Simulation summary

nickel monoaluminide (Pm-3m), free-standing 1.82 nm thick (110) film, 9 atomic layers, with 8.6 H atoms/nm² adsorbed in an ordered layer on the top face; RPBE on rescaled r2SCAN geometries; density of states at the Fermi level (per atom of the conductor): 0.445 states/(eV atom)
gas-phase reaction In(OMe)3 + NH3 → In(NH2)(OMe)2 + MeOH; r2SCAN-D4//PBE0-D3(BJ) (remark: not checked against measurements); reaction enthalpy at 298 K: 14.0 kJ/mol
MgAlSi (magnesium aluminum silicide) (Pnma), r2SCAN structure, axes b < a < c; GGA-PBEsol; ballistic conductance per area (across the (111) plane): 0.592 ×10¹⁵ S/m²
the reaction MoCl4* → MoCl3* + Cl* on Si-terminated Mo3Si(110); r2SCAN+rVV10//rev-vdW-DF2 (remark: this method puts whole depositions too far uphill); reaction energy (each species adsorbed separately): -0.47 eV
CuAl intermetallic (C2/m), randomly placed Cu atoms on Al sites, 3.0 per 100 lattice sites, or 6% of the Al sites, atoms at rest, averaged over directions; LDA + Kubo-Greenwood on PBEsol geometries (remark: not checked against measurements; the extrapolation to zero broadening is over 20% unsure; may be somewhat high, as the method gives the perfect crystal a resistivity too); residual resistivity: 6.2 μΩ cm; residual resistivity per defect concentration: 2.1 μΩ cm per % of sites
Σ39 (111) twist grain boundary in fcc Al; r²SCAN (remark: not checked against measurements); work of separation: 1.52 J/m²
NH2 adsorbed on Ru(0001) precovered with 1.3 dmpd per nm², 1.59 nm² cell, dmpd: 2,4-dimethylpentadienyl; rev-vdW-DF2; shortest bond from adsorbate N to surface Ru: 2.11 Å; N-H bond length within the adsorbate: 1.02 Å
gas-phase dissociative electron attachment e⁻ + Mo(NtBu)2(NMe2)2 → Mo(NtBu)(NMe2)2⁻ + NtBu; PBE0-D3(BJ)//ωB97X-D3(BJ) (remark: not checked against measurements); thermochemical threshold energy at 0 K: 4.27 eV
clean GaAs(111)A-2×2, reaction As2(g) → As2* (adsorption of a growth species), 1.66 nm² cell; rev-vdW-DF2//r2SCAN+rVV10 (remark: not checked against measurements; includes a rearrangement of the surface); adsorption energy (negative if bound): -0.91 eV
detachment of CF3C(O)CC(CF3)O from the Ir adatom of Ir(CF3C(O)CC(CF3)O)* on Ir(111), with CF3C(O)CC(CF3)O remaining on the surface; rev-vdW-DF2 (remark: this method puts whole depositions too far uphill); reaction energy (each species adsorbed separately): 0.37 eV
EtOH adsorbed on Si(100)-(2×1), with one OH and one H on each dimer, and every OH on the same side of the row, coverage 0.85 per nm², intact; r2SCAN+rVV10; shortest hydrogen bond (O-H···O, from the surface's H to the acceptor): 1.64 Å; largest change in O-H bond length on adsorption: 0.016 Å
initially bare Ni(100), after adsorbing 8.3 S per nm², 0.96 nm² cell; r2SCAN+rVV10; number of broken back bonds in the cell: 0.0
freestanding polar orthorhombic (Pmn2_1) HfO2 (011) slab with 5 cation layers, indexed on a 3.4 × 5.1 × 3.8 Å cell, with 4 H2O taken up on each face per 43 Å² cell, faces named by its polarization as cut; r2SCAN on r2SCAN+rVV10 geometries (remark: not checked against measurements); energy of the crystal that it was cut from relative to the bulk monoclinic (P21/c) phase: 125.0 meV per cation
gaseous Ni(CO)2(NH3), name: amminedicarbonylnickel; CCSD(T)//ωB97X-D3(BJ) (remark: not checked against measurements; a large triples correction); vertical ionization energy: 7.44 eV; adiabatic ionization energy: 7.00 eV
substitutional Hf on an In site with added H near the amorphous Al2O3/amorphous In3GaZn2O8 interface, 2.4 Å into the amorphous In3GaZn2O8 from interface 1; HSE (remark: one site in one model); net spin moment (charge state +2): 0.00 μB
clean RuAl(110) slab, F atom (bonded to Al and Ru of the surface; one of 2 alike) of reacted F2 (split into 2 × F (on Al and Ru)), coverage 1.00 per nm²; r2SCAN ΔSCF on r2SCAN+rVV10 geometries (remark: not checked against measurements; other products may be lower); core-level F 1s binding-energy shift (relative to F bonded to F in gaseous F2, after adding the adsorbate-free surface's work function): -7.77 eV; initial-state part of the F 1s shift (relative to F bonded to F in gaseous F2, after adding the adsorbate-free surface's work function): -3.15 eV; final-state (screening) part of the F 1s shift (relative to F bonded to F in gaseous F2, after adding the adsorbate-free surface's work function): -4.62 eV
polar Pca2₁ phase of ZrO2 with 12.5 cat.% Al and compensating vacancies on 3.12% of O sites, the Al filling adjacent cation planes perpendicular to b in turn, stress-free, Zr28Al4O62 cell; r2SCAN+rVV10 (remark: not checked against measurements; the polar phase is strongly distorted); mean optical permittivity: 4.80
amorphous Si3N4 with 4.3 NH2 and 4.3 NH per nm², reaction N-H* + MoO2Cl2 → N-MoO2Cl* + HCl at a full inhibitor layer of 1,2,4-triazole (bound by triazole + NH2* → C2H2N3* + NH3; 3.4 per nm²), 1.16 nm² cell; r2SCAN+rVV10 (remark: not checked against measurements; its edge-sharing tetrahedra may be unusually reactive; one patch of a glass that a learned potential made; other bonds change too; the slab has a lower form); reaction energy (from the separated reactants to the adsorbed products): -0.20 eV; reaction energy (from the separated reactants to the separated products): 0.65 eV
bixbyite-phase In2O3 (111) surface after fluorination (3.4 × 10¹⁴ bridging F atoms/cm²), surface In atom (bonded to 4 O and 2 F; 1.2 Å below the surface's top heavy atom; one of 3 alike); PBEsol ΔSCF on r2SCAN+rVV10 geometries (remark: its lab check passed, but had no case like this); core-level In 3d5/2 binding-energy shift (relative to the substrate's own line): 0.51 eV
sinoite (disilicon dinitride oxide), Cl_{O}; HSE (remark: the carriers may be the host's own; the host's gap may be too narrow; this method missed its lab check); transition level above valence band (+1/-1): 4.04 eV; transition level below conduction band (+1/-1): 2.55 eV
separation of Rh(N2)⁺ into Rh⁺ and N2 fragments in vacuum; ωB97M-V//ωB97X-D3(BJ) (remark: not checked against measurements; an atom's spin-orbit lowering may be too small); dissociation energy at 0 K: 0.87 eV
cubic boron nitride, Fe_{B}; DD-RSH-CAM (remark: this method missed its lab check on levels); emission width at 300 K (hole capture at charge -1): 0.60 eV
the gas-phase dissociative electron attachment e⁻ + PCl2(OtBu) → PCl(OtBu) + Cl⁻; PBE0-D3(BJ)//ωB97X-D3(BJ) (remark: not checked against measurements); thermochemical threshold energy at 0 K: -0.09 eV
polar orthorhombic ZrO2 (space group 29) with cation-site Pb at 9.38% and compensating O vacancies on 4.69% of the O sublattice, stress-free, one quasi-random Zr29Pb3O61 cell, single domain, axis 1 the long one and 3 along the polarization as counted from fluorite; r2SCAN+rVV10 (remark: not checked against measurements); piezoelectric constant e33: -1.65 C/m²; piezoelectric constant e31: -1.78 C/m²; piezoelectric constant e32: -2.58 C/m²; piezoelectric constant e15: -0.29 C/m²; piezoelectric constant e24: 0.62 C/m²
α-quartz SiO2(0001) with 9.7 geminal silanols per nm², recoil ejection of H from the surface, kick along the outward normal to the H atom, which has 1 H-O bond to the surface and is outermost, 1.44 nm² cell at 0 K; r2SCAN molecular dynamics (remark: not checked against measurements); threshold recoil energy: 7.28 eV; ratio of the threshold recoil energy to the frozen-atom removal energy: 1.27
wurtzite GaN with 33.3% Sc on the cation sublattice, (0001) film at -1% biaxial strain, one quasi-random Ga32Sc16N48 cell, uniform polarization reversal through the layered hexagonal structure; GGA-PBEsol (remark: not checked against measurements); switching barrier: 359.6 meV per formula unit; energy of the reversed state relative to the start, with the dopants left in place: 0.5 meV per formula unit
hcp-Re(0001)/bcc-W(110) interface, listed from the bottom up, matched at 15:14 surface cells, strained by up to 0.7%, each crystal's close-packed rows turned from the last one's by 11°; LAK + Landauer transport (remark: the same calculation in r2SCAN missed its lab check; an idealized interface; may not be converged); specific resistance: 1.37 fΩ m²; mean electron reflection probability (incident from the lower Re): 71.5 %; mean electron reflection probability (incident from the upper W): 41.5 %; Landauer conductance per area: 0.4119 ×10¹⁵ S/m²
amorphous indium gallium zinc oxide with an atomic ratio of In:Ga:Zn = 2:3:1, O atom (neighbours Ga at 1.87 Å (which has 4 O), In at 2.09 Å (4 O), In at 2.14 Å (5 O); 2.57 Å from the defect) at an O vacancy holding one H (charge 0; as H on metal; the missing O was bonded to 2 In, 1 Ga and 1 Zn; nearest metals In at 1.9 Å, In at 2.0 Å, In at 2.6 Å, In at 2.8 Å and Ga at 3.4 Å); HSE06 on r2SCAN geometries (remark: a learned potential made the glass; this form is never the stable one in HSE06); net s spin on the atom (in its PAW sphere): 0.008 electrons; net p spin on the atom (in its PAW sphere): 0.070 electrons
gas-phase reaction GaMe2(tBu) → GaMe2 + tBu; PBE0-D3(BJ); Ga-C distance to the leaving ligand in the reactant: 1.995 Å; total Wiberg-Mayer bond order to the leaving ligand: 0.79; relaxed force constant of the bond that breaks: 203 N/m; Bader charge on the leaving ligand in the reactant: -0.42 e; electronic dissociation energy to unrelaxed fragments: 299 kJ/mol
heterobilayer with GaSe-structured GaTe on top of polar α-In2Se3, 1×1 on 1×1 cells, the polar layer strained to fit, as the polar layer's dipole switches from away from GaSe-type GaTe to toward it; HSE06 on r2SCAN+rVV10 geometries (remark: not checked against measurements); change in the valence band offset (GaSe-type GaTe's edge minus the polar layer's): -1.252 eV; change in the conduction band offset (GaSe-type GaTe's edge minus the polar layer's): -1.347 eV; change in the mean electrostatic potential at GaSe-type GaTe's atoms relative to the polar layer's: 1.222 V
gas-phase cleavage of the parent ion IrCl3(NH2)⁺ into the fragment ion IrCl2(NH2)⁺ and atomic Cl; ωB97M-V//ωB97X-D3(BJ) (remark: not checked against measurements); dissociation energy at 0 K: 1.95 eV
InGaZnO4 (amorphous, quench rate = 270 K/ps), H atom (neighbours Ga at 1.68 Å (which has 4 O), Zn at 1.97 Å (3 O); nearest O at 2.50 and 2.67 Å) at an O vacancy holding one H (charge -1; as H on metal; the missing O was bonded to 1 In, 1 Ga and 2 Zn; nearest metals Ga at 1.9 Å, In at 2.2 Å, Zn at 2.2 Å, Zn at 2.7 Å and Zn at 3.6 Å); r²SCAN (remark: such values missed their lab check, which had only other elements; a learned potential made the glass; it may ionize in a larger cell; metals trap two of the electrons, and in HSE06 such forms are almost never as stable as charge +1); quadrupole coupling C_Q of ²H: 0.050 MHz; field-gradient asymmetry η: 0.13